DFT results

When solid Ir(C15H27Si)(C6H10) (C15H27Si has SMILES Cc1c(C)c([Si](C)(C)C(C)(C)C)[c-](C)c1C, C6H10 has SMILES C=C(C)C(=C)C) (molecular crystal, space group P-1, 2 formula units per primitive cell, hypothetical packing copied from the Rh analogue) is calculated with rev-vdW-DF2, the mean Ir-C bond length is 2.187 Å, the shortest intermolecular C-H contact is 2.64 Å, the shortest intermolecular H-H contact is 2.17 Å and the shortest intermolecular C-C contact is 3.62 Å.
When an O atom (neighbours Ga at 1.81 Å (which has 4 O), Zn at 1.93 Å (4 O), In at 2.09 Å (5 O)) in a-In–Ga–Zn–O with cation ratio In:Ga:Zn = 1:3:2 (defect-free, quenched sample 4) is calculated with r2SCAN ΔSCF (remark: not checked against measurements; a learned potential made the glass), the core-level O 1s binding-energy shift (relative to its element's mean in the defect-free film) is -0.23 eV.
We ran PBEsol (partly with r2SCAN force constants) + T-matrix and Boltzmann transport on the point defect I_C in 3C-SiC in F-43m (charge +3, no free-carrier scattering, 1e20 defects/cm³) (remark: the same calculation in r2SCAN missed its lab check on dopants that give free carriers; the defect's scattering is probably a little low; may not be converged in the phonon mesh; from a small supercell, whose images affect the defect strongly) and found that its lattice thermal conductivity at 200 K is 200 W/(m K), its lattice thermal conductivity at 400 K is 130 W/(m K) and its lattice thermal conductivity at 600 K is 97.6 W/(m K).
We ran PBEsol ΔSCF on r2SCAN+rVV10 geometries on a C atom (in C6H17N2OZr; bonded to 3 H and C; one of 2 alike) of the adsorbed product of the step O-Zr(NEtMe)3* + H2O → O-Zr(NEtMe)2(OH)* + HNEtMe (earlier: Zr(NEtMe)4 binds at O-H and loses NEtMe as HNEtMe) on hydroxylated (-111) surface of monoclinic ZrO2 with 4.5 bridging OH groups per nm² (coverage 0.75 per nm²) (remark: not checked against measurements; the product may have lower forms) and found that its core-level C 1s binding-energy shift (relative to C bonded to 3 H and C in gaseous Zr(NEtMe)4) is -0.33 eV.
We ran DFT-r2SCAN on monoclinic (P21/c) Hf0.5Zr0.5O2 with Gd on 6.25% of the cation sites and compensating vacancies on 1.56% of the O sites (clamped to the polar phase's (001) plane at +2% biaxial strain, in its own lowest orientation, one quasi-random Hf15Zr15Gd2O63 cell) (remark: not checked against measurements) and found that its mean static permittivity (at fixed strain) is 18.7, its static permittivity normal to the film (at fixed strain, with its long axis in the film's plane and its twofold axis in the film's plane) is 20.9, its mean optical permittivity is 4.62, its lowest principal static permittivity (at fixed strain) is 16.1, its middle principal static permittivity (at fixed strain) is 19.0 and its highest principal static permittivity (at fixed strain) is 20.9.
We ran r2SCAN+rVV10 with PBEsol's Born charges and ε∞ on a rutile TiO2 supercell (16 formula units) containing 2 interstitial H plus 1 Ca substituting for Ti (lowest arrangement found, stress-free, space group P1, the ideal rutile cell's axes a ≤ b, single domain at 0 K and fixed strain) (remark: this method missed its lab check; the rutile cell can't hold a distortion that may lower it; undoped rutile TiO2 comes out much too soft) and found that its lowest principal static permittivity is 90.4, its middle principal static permittivity is 116 and its highest principal static permittivity is 158.
We ran DFT-r2SCAN on substitutional F at the O site in amorphous InGaZnO4 (at an O site originally bonded to Ga at 1.81 Å, Zn at 2.00 Å, In at 2.10 Å) (remark: a learned potential made the glass; not checked against measurements; one site in one model; in a larger cell the conduction band may take its electrons; includes a lasting rearrangement of the glass) and found that its transition level below conduction band (+1/-1) is -1.06 eV.
When (cyclopentadienyl)tris(dimethylamido)hafnium adsorbed on clean Cu(111) (0.88 nm² cell) is calculated with transition-state theory on rev-vdW-DF2//r2SCAN+rVV10 (remark: this method missed its lab check on desorption; crowded by its periodic images), the log10 of the rate constant of molecular desorption in s⁻¹ (150 °C) is 12.6.
We ran B2GP-PLYP-D3(BJ)//ωB97X-D3(BJ) on the electron-attachment-induced fragmentation of vapor-phase SnBr2I into SnBr2⁻ and neutral I (remark: not checked against measurements) and found that its thermochemical threshold energy at 0 K is -0.81 eV.
When an N atom (in NH2; bonded to 2 H, and to 2 Ir of the surface) of the adsorbed product of the step NH3 → NH2* + H* (NH3 dissociates at a bond to H) on clean Ir(111) (coverage 0.98 per nm²) is calculated with PBEsol ΔSCF on r2SCAN+rVV10 geometries (remark: not checked against measurements; the product may have lower forms), the core-level N 1s binding-energy shift (relative to N bonded to 3 H in gaseous NH3, after adding the adsorbate-free surface's work function) is -1.34 eV.
We ran PBEsol + Boltzmann transport with a constant mean free path on SrPtIn4 in Cmcm (r2SCAN structure, axes a < c < b) (remark: not checked against measurements) and found that its transverse orbital magnetoresistance Δρ/ρ (averaged over three axes, with field times mean free path at 100 T nm) is 3.5 %, its transverse orbital magnetoresistance Δρ/ρ (averaged over three axes, with field times mean free path at 1000 T nm) is 63 %, its longitudinal orbital magnetoresistance Δρ/ρ (averaged over three axes, with field times mean free path at 100 T nm) is 1.4 % and its longitudinal orbital magnetoresistance Δρ/ρ (averaged over three axes, with field times mean free path at 1000 T nm) is 20 %.
We ran HSE06 on r2SCAN geometries on the metal with the most spin at an O vacancy (charge +1) in amorphous In-Ga-Zn oxide (In:Ga:Zn = 1:4:1) (remark: not checked against measurements; a learned potential made the glass; this method's Ga and In couplings were 30 to 70% too small in two measured radicals; the isotropic part lacks core polarization; such forms are almost never the stable ones; some sites may ionize in a larger cell) and found that its isotropic ⁶⁹Ga hyperfine coupling (mean over 23 sites where that is Ga) is 1884 MHz, its isotropic ⁶⁹Ga hyperfine coupling (lowest of 23 sites where that is Ga) is 923 MHz, its isotropic ⁶⁹Ga hyperfine coupling (highest of 23 sites where that is Ga) is 3447 MHz, its scatter (1σ) of the isotropic ⁶⁹Ga hyperfine coupling (over 23 sites where that is Ga) is 697 MHz, its isotropic ⁶⁹Ga hyperfine coupling (mean over the 19 sites where it's bonded to 3 O) is 1855 MHz and its isotropic ⁶⁹Ga hyperfine coupling (mean over the 4 sites where it's bonded to 4 O) is 2025 MHz.
We ran DFT-HSE06 on the point defect Os_i in Si-I (in its lowest form at each charge) and found that its relaxation volume (charge +1, Fermi level at the valence band top) is 1.9 Å³, its relaxation volume (charge +1, Fermi level at the conduction band bottom) is -1.0 Å³, its slope of the formation energy with tensile biaxial strain in the (001) plane (charge +1, Fermi level at the valence band top, minimum over orientations) is -30 meV/%, its slope of the formation energy with tensile biaxial strain in the (001) plane (charge +1, Fermi level at the valence band top, maximum over orientations) is 18 meV/%, its slope of the formation energy with tensile strain under uniaxial stress along [110] (charge +1, Fermi level at the valence band top, minimum over orientations) is -14 meV/% and its slope of the formation energy with tensile strain under uniaxial stress along [110] (charge +1, Fermi level at the valence band top, maximum over orientations) is 8 meV/%.
When the etch step HF(g) → F (on 1 Ga) + H (on 1 O) (HF splitting its H-F bond, starting over Ga and O) on fluorinated β-Ga2O3(010), with 2.9 terminal F and 8.7 bridging F per nm² (1.37 nm² cell) is calculated with r2SCAN+rVV10 (remark: the surface is metastable, as it has a lower form), the highest occupied level of the slab (before the step, relative to vacuum) is -8.95 eV, the lowest unoccupied level of the slab (before the step, relative to vacuum) is -5.68 eV and the change in the cell's outward dipole (at the transition state, from the surface before the step) is -0.03 e Å.
We ran r2SCAN-D4//ωB97X-D3(BJ) on gaseous RhBr3 (name: rhodium tribromide) (remark: not checked against measurements; a ground state's spin is unsure) and found that its vertical ionization energy is 9.05 eV, its vertical electron affinity is 2.85 eV and its adiabatic electron affinity is 3.93 eV.
We ran B2GP-PLYP-D3(BJ)//ωB97X-D3(BJ) on the electron-induced loss of a singly charged fluorine cation from gas-phase TiHF leaving neutral TiH and 2 free electrons (remark: not checked against measurements) and found that its thermochemical threshold energy at 0 K is 23.73 eV.